DFT results

Crystal & Space group & Case & Method & Remark & Result \\
\hline
1T-HfS2 & P-3m1 & C on Hf's site, with the pure elements as reservoirs & rev-vdW-DF2 with HSE06 band edges & not checked against measurements & defect formation energy with EF halfway between the VBM and CBM 7.86 eV; favored charge state for the Fermi level at the gap center 0.00 e \\
hydroxylated α-cristobalite SiO₂(101) (single silanols, 4.9 OH/nm²) & - & O atom (in HIOSb; bonded to H and Sb; accepting an H bond from O, donating an H bond to O) of the adsorbed product of the step O-SbI2* + H2O → O-SbI(OH)* + HI (earlier: SbI3 binds at O-H and loses I as HI), θ = 0.61 nm⁻² & r2SCAN ΔSCF on r2SCAN+rVV10 geometries & its lab check passed, but had no case like this; the product may have lower forms & O 1s core-level shift excluding final-state screening, relative to the same line of the substrate 0.22 eV \\
MgZnO2 & Pmc21 & Cr on Zn's site, an ordered alloy & HSE06 hybrid DFT & - & shortest Cr–O bond length, q = +2 1.78 Å; Cr off-site displacement, q = +2 0.02 Å; shortest Cr–O bond length, q = +1 1.88 Å; Cr off-site displacement, q = +1 0.07 Å; shortest Cr–O bond length, q = 0 2.00 Å; Cr off-site displacement, q = 0 0.13 Å \\
IGZO & #10 & N replacing O paired with an In vacancy, Ga and Zn ordered in rows, charge -1, spin 1/2, on the In site with 6 O at a mean 2.19 Å and the O site with 1 Ga and 3 In at a mean 2.15 Å, about C1 symmetry, nucleus: In with 6 O at 2.08 to 2.31 Å, 3.11 Å from the atom with the most spin & DD-PBE0 on HSE06 geometries & this charge is never the stable one & CQ(¹¹⁵In) 181 MHz; net unpaired spin inside the atomic Voronoi polyhedron 0.002 electrons \\